DFT results

r2SCAN+rVV10 predicts that hexagonal Cs3 Cu1 O3 in P63/m has a largest atomic moment of 0.76 μB, a magnetisation of 0.00 T and a lead of parallel spins over the best other order of -1.4 meV per magnetic atom.